AgBF4 in I-4 | HSE06 | calculated minimum direct energy gap: 5.19 eV | calculated electronic band gap Eg with SOC included: 5.08 eV
Bi2Ba9Te6 in P21/c | r2SCAN+rVV10 | shear modulus G: 14 GPa | Young's modulus E: 37 GPa
Co4LaP12 in Im-3 | r2SCAN | mass density: 5.22 g/cm^3 | decomposition energy ΔEd (compound minus competing phases): 103 meV per atom | cohesive energy (E_coh): 4.30 eV atom⁻¹ | N(EF): 0.51 per eV per atom
UDyO4 in Fd-3m | r2SCAN | mass density: 10.10 g/cm^3 | decomposition energy ΔEd (compound minus competing phases): 26 meV per atom
CrYb2O6 in C2/c | r2SCAN | E_form: -2.73 eV atom⁻¹
L12 PbPt3 in Pm-3m, (111) surface | r2SCAN (remark: on (111), nearest to Pt) | r2SCAN energy of H2S fragments coadsorbed on neighboring sites: -0.95 eV
SnAlCaN3 in Pmc21 | derived from HSE06, and from the study of doping limits (r2SCAN, against HSE06's band edges) | Fermi energy range ΔEF between the two doping limits: 0.53 eV
magnesium orthotellurate in Ia-3 | HSE06 | calculated electronic band gap: 4.25 eV
Pt4YRb in R-3m | PBEsol | shear modulus G: 47 GPa | Young's modulus E: 126 GPa
LaPbS in Pmmn | r2SCAN+rVV10 | E_form: -1.60 eV atom⁻¹
Mg3CaO4 in R-3m | r2SCAN | E_form: -2.96 eV atom⁻¹
ZrThAs2 in R-3m | r2SCAN | area-weighted mean surface energy from the Wulff construction: 0.80 J/m2 | Wulff area fraction of the main facet family: 100 % | flatness of the Wulff construction: 1.01 | elongation of the equilibrium crystal shape: 1 | Wulff shape sphericity Ψ: 0.81 | formation energy at a particle size of 5 nm: -1.251 eV atom⁻¹